{"compound": "tantalum niobium nitride TaNbN2", "space_group": "P-6", "system": "(0001)-plane biaxial strain: -1.6%", "method": "PBEsol", "volume [Å3/atom]": 11.0}
{"compound": "Si8C7Ge", "space_group": "Pm", "system": "(100)-plane biaxial strain: +2%", "method": "PBE", "electronic density of states near the Fermi level (within about 0.4 eV) [states/eV per atom]": 0.073, "strain energy per atom [meV/atom]": 10.77, "average of the two in-plane principal stresses (tension taken as positive) [GPa]": 7.365}